Simulation summary

Calculations on O₂Sc₃Sn (P6₃/mmc, #194) with r2SCAN yield an atomic volume of 15 Å3/atom.